First-principles data

We ran HSEsol on neutral manganese on the gallium site in Hf2Mn3Ga in R-3m (24-site supercell) (remark: doubtful) and found that its total spin magnetic moment of the cell is 33.18 μB.
We ran HSE03 on nitrogen-site carbon in Al4NPAs2 in Pmm2 (1/4 substitution) and found that its D(E) averaged from about 0.4 eV below to about 0.4 eV above EF is 0.143 states/eV per atom.
We ran HSE06 on a neutral antimony-site vacancy in Ga4PAs2Sb in Pm (32-site supercell) (remark: doubtful) and found that its total spin magnetic moment of the cell is 0.500 μB and its maximum local spin moment is 0.110 μB.
We ran PBEsol on a neutral Ga vacancy (site 3 of 3) in MgLa2Au3Ga4 in P-4m2 (30-atom cell) and found that its D(E) averaged from about 0.4 eV below to about 0.4 eV above EF is 0.536 states/eV per atom.
We ran LDA on molybdenum-site platinum in TiMoSi in Pnma (1/8 substitution) (remark: doubtful: it includes the strain energy of another functional's geometry) and found that its substitutional energy is -0.2 eV.
We ran HSEsol on MnB in Cmcm and found that its D(E) averaged from about 0.2 eV below to about 0.2 eV above EF is 0.257 states/eV per atom, its spin polarization near the Fermi level is -9.94 % and its maximum local spin moment is 2.838 μB.
We ran r2SCAN on Nb2TiVO8 in Cmmm and found that its net magnetization is 0.2 μ_B/atom.
We ran PBEsol on AuInSb(11-20) surface in P3m1 (10.1-Å-thick slab) and found that its D(E) averaged from about 0.2 eV below to about 0.2 eV above EF is 0.473 states/eV per atom.